Calculated properties

- Sn3SiO8 [C2]: r2SCAN highest zone-centre vibration of the computed cell 985.5 cm⁻¹, energy of mixing from SnO2 and SiO2 in the I-4 structure 7.482 meV/atom
- LaY3TeSe3At4 [Cm, monoclinic]: PET-MAD-S 1.6+D3(BJ) (machine-learned potential) (remark: doubtful: the cells may differ in a second way, such as a distortion that only some of them made, so their differences needn't come from the stated change) highest zone-centre vibration of the computed cell 215.7 cm⁻¹
- Na2Al2Se3S [P1, triclinic]: r2SCAN highest zone-centre vibration of the computed cell 465.3 cm⁻¹, energy of mixing from NaAlSe2 and NaAlS2 in the C2/c structure 2.842 meV/atom
- Mg2ZnY2Mn [I4mm]: PET-OMat-S (machine-learned potential) highest zone-centre vibration of the computed cell 282.1 cm⁻¹
- Ba3SrO3 [R3m, rhombohedral]: HSE06 highest zone-centre vibration of the computed cell 336.9 cm⁻¹, energy of mixing from Ba4O3 and Sr4O3 in the P-43m structure 6.891 meV/atom
- AlGaO2 [Imm2, orthorhombic]: r2SCAN+D3(BJ)-ATM highest zone-centre vibration of the computed cell 751.3 cm⁻¹
- CaHgAs [P-1, triclinic]: PET-MAD-S 1.6+D3(BJ) (machine-learned potential) highest zone-centre vibration of the computed cell 201.8 cm⁻¹
- CdN2F2 [C2/m, monoclinic]: SevenNet-0+D3(BJ) (machine-learned potential) (remark: doubtful: the result may have an error that comes from the set-up or the analysis) highest zone-centre vibration of the computed cell 2468 cm⁻¹
- LaTlSTe [R3m]: PET-OMat-S (machine-learned potential) highest zone-centre vibration of the computed cell 210.1 cm⁻¹
- SrCu2O3 [Cmmm, orthorhombic], under 15 GPa pressure: SevenNet-l3i5 (machine-learned potential) highest zone-centre vibration of the computed cell 664.3 cm⁻¹
- PtPdCo2 [Cmmm, orthorhombic]: EAM (force field) highest zone-centre vibration of the computed cell 274.9 cm⁻¹
- In2Ge2ScGaTe6 [C2, monoclinic]: MACE-MPA-0 (machine-learned potential) highest zone-centre vibration of the computed cell 158.6 cm⁻¹
- BaSrLa2F10 [C2]: PBEsol highest zone-centre vibration of the computed cell 421.5 cm⁻¹
- La2SnPbO2 [P4mm, tetragonal]: r2SCAN highest zone-centre vibration of the computed cell 506.3 cm⁻¹, energy of mixing from LaSnO and LaPbO in the P4/nmm structure 3.068 meV/atom
- InAl2PSb2 [Imm2, orthorhombic]: HSE06 highest zone-centre vibration of the computed cell 425.5 cm⁻¹
- Ir2SeSF2 [Pm, monoclinic]: PET-MAD-S 1.6+D3(BJ) (machine-learned potential) highest zone-centre vibration of the computed cell 417.6 cm⁻¹, energy of mixing from IrSF and IrSeF in the R3m structure -1.611 meV/atom
- HgZn3SeTeS2 [Pmm2, orthorhombic]: HSE06 highest zone-centre vibration of the computed cell 304.1 cm⁻¹, energy of mixing from HgZn3SeTe3 and HgZn3SeS3 in the Pmm2 structure 20.75 meV/atom
- α-germanium selenide: r2SCAN+rVV10 highest zone-centre vibration of the computed cell 235.7 cm⁻¹
- BaO2 [Immm]: r2SCAN highest zone-centre vibration of the computed cell 870.6 cm⁻¹
- CdGaSbS [R3m]: HSE06 highest zone-centre vibration of the computed cell 306.2 cm⁻¹
- ScF3 [Pm-3m]: HSE06 highest zone-centre vibration of the computed cell 639.9 cm⁻¹
- CdHg3Sn4Se4 [P3m1]: r2SCAN (remark: doubtful: differences from other cells or methods may come from unequal k-meshes, smearings or other settings) highest zone-centre vibration of the computed cell 160.6 cm⁻¹
- PoS2 [P-1, triclinic]: PET-MAD-S 1.6+D3(BJ) (machine-learned potential) highest zone-centre vibration of the computed cell 418.3 cm⁻¹
- ZnCd3SeS2Te [Cm, monoclinic]: PBEsol highest zone-centre vibration of the computed cell 271.7 cm⁻¹, energy of mixing from Zn4SeS2Te and Cd4SeS2Te in the Cm structure 24.98 meV/atom
- Rb3Cr3Te5S [Cm, monoclinic]: HSE06 highest zone-centre vibration of the computed cell 261.1 cm⁻¹, largest spin moment on one atom 3.327 μB, energy of mixing from RbCrS2 and RbCrTe2 in the R3m structure 31.73 meV/atom
- GeSb3 [R-3m, rhombohedral]: HSEsol highest zone-centre vibration of the computed cell 170.8 cm⁻¹
- In2AlGaSe4 [I-42m, tetragonal]: PET-OMAD-S (machine-learned potential) highest zone-centre vibration of the computed cell 378.7 cm⁻¹, energy of mixing from InGaSe2 and InAlSe2 in the I4/mcm structure -0.069 meV/atom
- BiP3S6 [P21/m, monoclinic]: PET-MAD-S 1.6+D3(BJ) (machine-learned potential) highest zone-centre vibration of the computed cell 500.4 cm⁻¹
- H4PF [P-43m]: PBEsol highest zone-centre vibration of the computed cell 2179 cm⁻¹
- barium metaplumbate [R-3, rhombohedral]: PBEsol highest zone-centre vibration of the computed cell 520.3 cm⁻¹
- Rb2LiIrI5Br [Cm, monoclinic]: PET-OMAD-S (machine-learned potential) highest zone-centre vibration of the computed cell 242.6 cm⁻¹, energy of mixing from Rb2LiIrBr6 and Rb2LiIrI6 in the P-3m1 structure 3.671 meV/atom
- Cd2ZnSe2Te [I-4m2]: Stillinger-Weber (force field) highest zone-centre vibration of the computed cell 302.9 cm⁻¹